Formula & Symmetry & System & Functional & Remark & Result \\
\hline
OH⁻ attack on a GeH(SiH$_3$)$_2$-SiH$_3$ cluster representing SiGe with Ge–Si bond rupture in aqueous medium & - & 3 further explicit waters, etchant at 1 mol/L, direct path with no adduct & ωB97M-V/C-PCM//B3LYP-D4 & this method missed its lab check; no saddle was found, so a constrained structure stands in for it & free energy of TS1 (forming Ge-O, breaking Ge-Si) relative to isolated reactants at 25 °C 120.8 kJ/mol \\
H-capped Si(100)-(2×1) dimer surface, one H per dimer atom, after F substitution of 1.7 H per square nanometre & - & 1.18 nm² cell & r2SCAN+rVV10 & - & back bonds broken per computational cell 0.0 \\
amorphous fluorinated silicon oxide (SiOF) with 7 at.% fluorine (simulation cell Si$_{36}$F$_8$O$_{68}$) & - & one NO molecule, at one cell's lowest site, centred 3.12 Å from the nearest atom of the undisturbed glass, closest contact N to O 2.91 Å & rev-vdW-DF2 on r2SCAN+rVV10 geometries & not checked against measurements; the glass is a bond-switching model; the search can miss sites where the gas takes an electron or reacts & incorporation energy relative to the isolated gas species (negative if bound) -0.31 eV \\
monoclinic ZrO2 & P21/c & Cl on O's site next to a vacancy of O, charge -2, spin 1/2, on the O site with 4 Zr at a mean 2.21 Å and the O site with 3 Zr at a mean 2.09 Å, about C1 symmetry, nucleus: Zr with 5 O at 2.13 to 2.45 Å and 1 Cl at 2.41 Å, 3.19 Å from the atom with the most spin & PBEsol on HSE06 geometries & not checked against measurements & quadrupole interaction constant eQV_zz/h for zirconium-91 14.6 MHz \\
an isolated pair of neutral Ne and Sr atoms & - & lowest electronic state found, classical scattering by the repulsive part of the potential, by centre-of-mass energy & scalar-relativistic CCSD(T) & not checked against measurements & σ$_m$ at 100 eV 3.16 Å²; σ$_m$ at 300 eV 1.79 Å²; σ$_m$ at 1000 eV 0.885 Å²; σ$_m$ at 3000 eV 0.397 Å² \\
initially bare amorphous InGaZnO4, after adsorbing 12.0 HBr per nm² & - & 1.16 nm² cell & r2SCAN+rVV10 & a rebuilt layer, which a real surface needn't reach; one patch of a glass that a learned potential made & valence band maximum of the slab's upper half relative to vacuum -7.37 eV; E$_{LUMO}$ − E$_{vac}$ for the upper half of the slab -4.97 eV \\
NH$_4$⁺-assisted Ta–O cleavage by aqueous HF$_2$⁻ in the TaO(OH)$_2$-OTaO(OH)$_2$ model of Ta$_2$O$_5$ & - & 3 further explicit waters, etchant at 1 mol/L, its parts already together, a path on which the metal first binds the new group & ωB97M-V/SMD//B3LYP-D4 & this method missed its lab check; no saddle was found, so a constrained structure stands in for it; in ωB97M-V/SMD it lies below a neighboring minimum, so is no barrier from that side; includes the metal's uptake of water; the metal may hold too few waters; forms with a further bridge, which can be much lower, were left out & ΔG‡ of TS4 (Ta–O bond scission) measured from the separated reactants at 25 °C -96.7 kJ/mol \\
bcc Mo(001) / Al-terminated θ-CuAl2(001) junction & - & listed from the bottom up, matched at 4:1 surface cells, strained by up to 2.5%, each crystal's close-packed rows turned from the last one's by 45° & RPBE & the same calculation in r2SCAN missed its lab check; an idealized interface & work of adhesion of CuAl$_2$ on Mo 3.86 J/m² \\